interstitial H near the interface of SiO2 on the polar faces of Al0.25Ga0.75N, 4.8 Å into the Al0.25Ga0.75N from interface 2, the N face, (000-1), of Al0.25Ga0.75N against SiO2, bonded to 1 N at charge +1, bonded to 2 Al + 1 Ga at charge -1
functional: DFT-HSE06
remark: one site in one model; this method missed its lab check
effective electron correlation energy, U_eff, of the defect in charge state 0: -2.11 eV

interstitial C near the SiO2/4H-SiC interfaces on both polar faces, 1.0 Å into the amorphous SiO2 from interface 1, the Si face, (0001), of 4H-SiC against SiO2, bonded to 1 H + 1 O + 1 Si at charge +2, bonded to 1 O + 3 Si at charge -2
functional: DFT-r2SCAN
remark: one site in one model; includes a wider rearrangement of the stack; the defect moves or rebonds away from this site; the same calculation in HSE06 missed its lab check
effective electron correlation energy, U_eff, of the defect in charge state 0: 4.15 eV
effective electron correlation energy, U_eff, of the defect in charge state -1: -0.43 eV

O_i in a-InGaZnO4 (quench rate 270 K/ps), at a site where it rests at charge 0 as a peroxide ion, with O bonded to In at 2.16 Å, In at 2.19 Å, Zn at 2.37 Å, and O bonded to Zn at 1.96 Å, Zn at 2.06 Å
functional: HISS
remark: a learned potential made the glass; not checked against measurements, and a related check on crystals missed; a single hole may be bound too weakly; one site in one model; a lower form of another sort isn't counted
effective electron correlation energy (U): -1.23 eV

O vacancy near the a-HfO2/monolayer-WS2 interface, at a depth of 4.2 Å in amorphous HfO2 from interface 1, 3-fold coordinated by Hf
functional: TASK
remark: one site in one model; a lower structure may be missing; the same calculation in HSE06 missed its lab check
effective electron correlation energy, U_eff, of the defect in charge state +1: 0.06 eV

interstitial O2 molecule in 2:1:2 amorphous In-Ga-Zn oxide (ratio In:Ga:Zn), void-adjacent site where it sits as triplet O2 in charge state 0, one O not bonded to any metal, the other bonded to Zn at 2.44 Å
functional: HISS
remark: a learned potential made the glass; not checked against measurements, and a related check on crystals missed; one site in one model; includes a lasting rearrangement of the glass
effective electron correlation energy (U): 0.53 eV

an O vacancy near the interface of amorphous HfO2 on amorphous InGa3Zn2O8, 4.1 Å into the amorphous InGa3Zn2O8 from interface 1, at a site bonded to 1 Ga + 2 In
functional: DFT-HSE06
remark: one site in one model; a nearby site is lower; a lower structure may be missing; this method missed its lab check
effective electron correlation energy, U_eff, of the defect in charge state +1: -0.44 eV

N_O in amorphous In-Ga-Zn-O (In:Ga:Zn = 5:1:6), oxygen position formerly bound to one gallium (1.82 Å) and two indium atoms (2.15, 2.16 Å)
functional: HSE06 (relaxed in HSE06)
remark: a learned potential made the glass; not checked against measurements, and a related check on crystals missed; one site in one model; may include the glass's own relaxation
effective electron correlation energy (U): -0.16 eV

an O vacancy near the interface of amorphous SiO2 on amorphous InGaZnO4, 0.8 Å into the amorphous InGaZnO4 from interface 1, at a site bonded to 1 Ga + 1 In + 1 Si
functional: DFT-HSE06
remark: one site in one model; a lower structure may be missing; this method missed its lab check
effective electron correlation energy, U_eff, of the defect in charge state +1: -1.17 eV

interstitial H near the interface of Si3N4 on Si(001), 0.3 Å into the Si from interface 2, bonded to 1 N at charge +1, bonded to 1 N at charge -1
functional: TASK
remark: one site in one model; the H stays a proton, with its electrons on the stack's own atoms; the same calculation in HSE06 missed its lab check
effective electron correlation energy, U_eff, of the defect in charge state 0: 0.38 eV

an interstitial O2 molecule in amorphous Ga2O3, at a site beside a void where it rests at charge 0 as a triplet O2 molecule, with O bonded to no metal, and O bonded to no metal
functional: HSE06 (relaxed in HSE06)
remark: a learned potential made the glass; not checked against measurements, and a related check on crystals missed; one site in one model
effective electron correlation energy (U): -0.64 eV

N_O in a-In2O3, O site originally coordinated by four In atoms at 2.06, 2.13, 2.21 and 2.44 Å
functional: HISS
remark: a learned potential made the glass; not checked against measurements, and a related check on crystals missed; a single hole may be bound too weakly; one site in one model
effective electron correlation energy (U): -0.56 eV

nitrogen substituting for oxygen in amorphous gallium zinc oxide with Ga:Zn = 1:2, parent site O, CN = 4: Ga (1.89 Å), Zn (1.96, 2.01, 2.02 Å)
functional: HSE06 (relaxed in HSE06)
remark: a learned potential made the glass; not checked against measurements, and a related check on crystals missed; one site in one model
effective electron correlation energy (U): -0.23 eV

N_O in amorphous In-Ga-Zn-O (In:Ga:Zn = 2:2:1), oxygen position formerly bound to one gallium (1.79 Å) and two indium atoms (2.10, 2.12 Å)
functional: DFT-HSE06
remark: a learned potential made the glass; not checked against measurements, and a related check on crystals missed; a single hole may be bound too weakly; one site in one model
effective electron correlation energy (U): 1.20 eV

nitrogen substituting for oxygen in amorphous gallium zinc oxide with Ga:Zn = 2:1, in place of an O atom that was bonded to two Ga (1.85, 1.92 Å) and two Zn (2.20, 2.24 Å)
functional: DFT-r2SCAN
remark: a learned potential made the glass; not checked against measurements, and a related check on crystals missed; a single hole may be bound too weakly; one site in one model; may include the glass's own relaxation
effective electron correlation energy (U): 0.42 eV

nitrogen substituting for oxygen in amorphous indium zinc oxide with In:Zn = 1:1, O site originally coordinated by four In atoms at 2.10, 2.14, 2.17 and 2.18 Å
functional: HISS
remark: a learned potential made the glass; not checked against measurements, and a related check on crystals missed; a single hole may be bound too weakly; one site in one model
effective electron correlation energy (U): -0.84 eV

near-interfacial V_O in an amorphous Al2O3/InGaZnO4 bilayer, both layers amorphous, at a depth of 4.3 Å in amorphous Al2O3 from interface 1, 4-fold coordinated by Al
functional: TASK
remark: one site in one model; includes a wider rearrangement of the stack; a lower structure may be missing; the same calculation in HSE06 missed its lab check
effective electron correlation energy, U_eff, of the defect in charge state +1: -0.09 eV

an O vacancy near the interface of monoclinic HfO2(001) on amorphous SiO2, 0.2 Å into the monoclinic HfO2 from interface 1, at a site bonded to 2 Hf + 1 Si
functional: HISS
remark: one site in one model; the same calculation in HSE06 missed its lab check
effective electron correlation energy, U_eff, of the defect in charge state 0: 2.72 eV
effective electron correlation energy, U_eff, of the defect in charge state -1: 0.28 eV

O vacancy near the interface of HfO2/SiO2 on Si(110), 0.6 Å into the amorphous SiO2 from interface 2, the first interface of SiO2 with HfO2, at a site bonded to 2 Hf + 1 Si
functional: DFT-r2SCAN
remark: one site in one model; not converged with the cell's size; the same calculation in HSE06 missed its lab check
effective electron correlation energy, U_eff, of the defect in charge state +1: -0.82 eV

oxygen interstitial (O_i) in amorphous In-Ga oxide with In:Ga = 1:1, peroxide configuration when the defect charge is 0, one O coordinated by two Ga (1.93, 1.94 Å), the other by Ga (1.98 Å) and In (2.15 Å)
functional: DD-PBE0
remark: a learned potential made the glass; not checked against measurements, and a related check on crystals missed; a single hole may be bound too weakly; one site in one model; includes a lasting rearrangement of the glass
effective electron correlation energy (U): -0.29 eV

H interstitial close to the Si(001)/HfO2 interface, 0.3 Å into the Si from interface 1, the upper (001) face of Si against HfO2, bonded to 1 O at charge +1, bonded to 2 Hf at charge -1
functional: DFT-HSE06
remark: one site in one model; a lower state of another sort isn't counted; its depth differs with its charge; this method missed its lab check
effective electron correlation energy, U_eff, of the defect in charge state 0: -3.31 eV

+2 charge state of a peroxide created by self-trapping of holes in a-Ga-Zn-O (Ga-to-Zn ratio of 5 to 1), on atoms within a few Å of an O site at the top of the valence band, originally bonded to Zn at 1.89 Å, Ga at 1.90 Å, Zn at 1.95 Å
functional: HISS
remark: a learned potential made the glass; not checked against measurements, and a related check on crystals missed; a single hole may be bound too weakly; one site in one model
effective electron correlation energy (U): -1.01 eV

Zn on Hf's site near the interface of amorphous HfO2 on amorphous In3GaZn2O8, 5.8 Å into the amorphous HfO2 from interface 2, at a site bonded to 6 O
functional: DFT-HSE06
remark: one site in one model; this method missed its lab check
effective electron correlation energy, U_eff, of the defect in charge state -1: -0.25 eV

near-interface Ga_Hf in an a-HfO2/a-InGaZn4O7 stack, at a depth of 3.8 Å in amorphous HfO2 from interface 1, 7-fold coordinated by O
functional: DFT-r2SCAN
remark: one site in one model; includes a wider rearrangement of the stack; not converged with the cell's size; its depth differs with its charge; the same calculation in HSE06 missed its lab check
effective electron correlation energy, U_eff, of the defect in charge state 0: -0.33 eV

O-vacancy defect near the interface between Al2O3 and GaN(0001), a-Al2O3/GaN(000-1) N-face, interface 2, 1.1 Å into the a-Al2O3, site bonded to 3 Al
functional: TASK
remark: one site in one model; the defect moves or rebonds away from this site; not converged with the cell's size; the same calculation in HSE06 missed its lab check
effective electron correlation energy, U_eff, of the defect in charge state -1: 0.40 eV

oxygen interstitial defect in amorphous In-Ga-Zn oxide of metal composition In:Ga:Zn = 2:3:1, at a site where it rests at charge 0 as a peroxide ion, with O bonded to Ga at 1.93 Å, In at 2.18 Å, In at 2.41 Å, and O bonded to Ga at 2.04 Å, Ga at 2.25 Å
functional: DFT-HSE06
remark: a learned potential made the glass; not checked against measurements, and a related check on crystals missed; a single hole may be bound too weakly; one site in one model
effective electron correlation energy (U): -0.52 eV

N_O in amorphous In-Ga-Zn-O (In:Ga:Zn = 3:1:2), O site originally coordinated by two Zn at 1.93 and 1.94 Å and one In at 2.05 Å
functional: DFT-r2SCAN
remark: a learned potential made the glass; not checked against measurements, and a related check on crystals missed; a single hole may be bound too weakly; one site in one model
effective electron correlation energy (U): 0.61 eV

interstitial molecular O2 in amorphous indium gallium oxide (In:Ga = 3:1), at a site beside a void where it rests at charge 0 as a triplet O2 molecule, with O bonded to In at 2.64 Å, and O bonded to In at 2.51 Å, In at 2.51 Å
functional: HISS
remark: a learned potential made the glass; not checked against measurements, and a related check on crystals missed; one site in one model; includes a lasting rearrangement of the glass
effective electron correlation energy (U): 1.36 eV

near-interfacial V_O in an amorphous Al2O3/SiO2 bilayer, both layers amorphous, 0.6 Å from interface 1 in a-Al2O3, coordinated by 1 Al and 1 Si
functional: HISS
remark: one site in one model; a lower structure may be missing; the same calculation in HSE06 missed its lab check
effective electron correlation energy, U_eff, of the defect in charge state +1: -1.25 eV

nitrogen substituting for oxygen in amorphous indium zinc oxide with In:Zn = 1:5, site mean
functional: HISS
remark: a learned potential made the glass; not checked against measurements, and a related check on crystals missed; a single hole may be bound too weakly
effective electron correlation energy (U): -0.20 eV

an interstitial O2 molecule in amorphous In-Ga-Zn oxide (In:Ga:Zn = 10:1:1), mean over sites beside voids
functional: DD-PBE0
remark: a learned potential made the glass; not checked against measurements, and a related check on crystals missed
effective electron correlation energy (U): 0.14 eV

oxygen interstitial defect in amorphous In-Ga-Zn oxide of metal composition In:Ga:Zn = 2:1:3, at a site where it rests at charge 0 as a peroxide ion, with O bonded to Zn at 2.01 Å, Zn at 2.01 Å, Zn at 2.05 Å, and O bonded to Zn at 1.92 Å, In at 2.20 Å
functional: DD-PBE0
remark: a learned potential made the glass; not checked against measurements, and a related check on crystals missed; a single hole may be bound too weakly; one site in one model
effective electron correlation energy (U): -0.82 eV

O-O dimer formed by self-trapped holes (peroxide, defect charge +2) in an amorphous oxide with cation ratio In:Ga:Zn = 3:2:1, on atoms within a few Å of an O site at the top of the valence band, originally bonded to Ga at 1.96 Å, Zn at 1.97 Å, Zn at 2.04 Å, In at 2.32 Å
functional: HSE06 (relaxed in HSE06)
remark: a learned potential made the glass; not checked against measurements, and a related check on crystals missed; one site in one model
effective electron correlation energy (U): -0.47 eV